Computed values

ordered CuCl0.5I0.5(010) in No. 26, film 14.0 angstroms in thickness by DFT (PBE) => γ_surf -0.04 J m⁻²
Pd2Hf in No. 139, yttrium atom occupying a hafnium lattice site (Y(Hf)), 11.1% Y doping, +2.4% biaxial strain in the (001) plane by DFT (PBE) => density of states within about 0.4 eV of the Fermi energy 0.579 states/eV per atom
ordered NbMoGe1.5Si2.5 in No. 38 by r2SCAN meta-GGA => a-axis length 9.273 Å, lattice parameter b 4.645 Å, c 8.136 Å
ThCr2Si2-type Fe2BaAs2(100), film 7.8 angstroms in thickness by RPBE (remark: doubtful) => density of states within about 0.2 eV of the Fermi energy 1.021 states/eV per atom
ordered InBr0.5I0.5(010) in No. 38, film 11.6 angstroms in thickness by DFT (PBEsol) => mean distance to the closest neighbouring atom 3.020 Å, geometric slab thickness excluding atomic radii 9.468 Å, shortest interatomic contact 2.793 Å
ZrSnHf2Si4O16 in Immm by HSEsol (remark: doubtful: it includes the strain energy of another functional's geometry) => alloy formation enthalpy from the Cmmm parent compounds SnHfSi2O8 and ZrHfSi2O8 -0.201 meV/atom
In2Ga2P3As in Cm by DFT (PBE) => atomic volume 24.3 A^3/atom
Ga2InP3 in No. 8, magnesium atom occupying an indium lattice site (Mg(In)), -3.6% biaxial strain in the (11-20) plane (cubic {110}), 11.1% Mg substitution by DFT (PBE) => a-axis length 6.677 Å, lattice parameter b 4.089 Å, c 9.479 Å, average distance from the dopant site to its 4 nearest neighbors 2.435 Å, change in cell volume per atom -0.168 %
CuAgBr2 in R3m, (11-20) surface, 8.1 Å film by DFT (PBEsol) => calculated energy band gap 1.12 eV
B2 AuLu(110), film 10.0 angstroms in thickness by WC (remark: doubtful: it includes the strain energy of another functional's geometry) => γ_surf 1.21 J m⁻²
AlBNP in No. 156 by PBE+D3(BJ) => a-axis length 3.161 Å, c 6.468 Å
NiCo2Fe in No. 123, zinc atom occupying an iron lattice site (Zn(Fe)), dopant: Zn, 25% by DFT (PBEsol) => a-axis length 3.467 Å, c 3.544 Å, average distance from the dopant site to its 12 nearest neighbors 2.488 Å, change in cell volume per atom 0.693 %